Computed values

Formula, Symmetry, Case, Method, Remark, Result
Pt in place of one Ta atom 0.9 Å below the N-terminated ε-TaN(10-11) surface, -, -, BEEF-vdW on rescaled rev-vdW-DF2 geometries, the same calculation in rev-vdW-DF2 missed its lab check on pure metals; a host atom moved far off its site, "formation energy of substitutional Pt on the Ta site (referenced to the elemental solids) 1.90 eV; E_seg (vs. equivalent site 3.3 Å deep, negative when this site is preferred) -1.91 eV"
In-Zn-O in the amorphous phase (In:Zn at. ratio 1:2), -, "Zn atom (bonded to 4 O at 1.90 to 2.09 Å), pristine, quenched model 6", r2SCAN, such values missed their lab check; a learned potential made the glass, nuclear quadrupole coupling constant C_Q of ⁶⁷Zn 26.0 MHz; asymmetry parameter η of the electric field gradient tensor 0.44
gaseous Ge(MeCp)2, -, name: bis(methylcyclopentadienyl)germanium, G0W0@ωB97X-D3(BJ)//ωB97X-D3(BJ), -, "binding energy of the occupied level numbered 13 from the HOMO, degenerate sets counted once 17.4 eV; binding energy of the occupied level numbered 14 from the HOMO, degenerate sets counted once 17.8 eV"
single Ar atom inserted into amorphous Ti₃₇Al₂₇C₃₆, -, "ensemble average over cells, no zero-point contribution", r2SCAN, "not checked against measurements; a site's energy may be too low, if the glass itself settled; a saddle's energy may be too low, if the glass itself settled; a most stable site has a host atom moved to another place, and a lower one may have been missed; an unconverged hop may be higher; leaves out a cell with no converged saddle; for H in metallic glasses such barriers are mostly above the measured ones; a learned potential made the glass", diffusion energy barrier 3.12 eV
clean (101̄0)-oriented AlN surface, -, "C atom (bonded to 2 H, C and Al; one of 2 alike) of intact adsorbed AlEt3, at a coverage of 1.08/nm²", HSE06 ΔSCF on r2SCAN+rVV10 geometries, "its lab check passed, but had no case like this; partly dissociated, with a bond stretched by over 18%; at best metastable, as a reacted form is lower", "C 1s core ionization energy (relative to the vacuum level of the surface with no adsorbate, calibrated using one experimental peak) 288.60 eV"
amorphous InGaZnO4 with 6.9 OH per nm², -, "band of the O-C stretch of CH2 bonded to C and O (mixed with the C-C stretch of CH3 bonded to C; 2 modes per cell) at the reacting site after the step O-H* + Si(OEt)4 → O-Si(OEt)3* + EtOH, 1.2 nm² cell", PBEsol, "not checked against measurements; one small patch, and a learned potential made the glass; the product may have lower forms; rough, from few k-points", "IIR per cell (in-plane, x + y) 300 km/mol"
Pd2Si, P-62m, "Ti migration by the vacancy mechanism, on Pd's site, paired with a vacancy of Pd", RPBE on r2SCAN geometries, the same calculation in r2SCAN missed its lab check, Ea for diffusion at constant cv 1.20 eV
hydrogen interstitial (H_i) in amorphous In-Si oxide with In:Si = 5:1, -, "structure 2, 155 atoms per cell", DD-PBE0 + transition-state theory with r2SCAN prefactors, "a learned potential made the glass; the activation energy is too high, to judge by measurements on In-Ga-Zn oxides", "Ea(D) of the defect (q = +1, 100–400 °C) 1.30 eV; log10 of the diffusion pre-exponential factor D0 in cm²/s, charge state +1, 100 to 400 °C -1.3"